Calculated properties

* trigonal Ti<sub>4</sub>SnSe<sub>10</sub> (space group P-3m1): GFN1-xTB (tight binding) density of electronic states g(E) within roughly 0.4 eV on either side of the Fermi level 1.589 states/eV per atom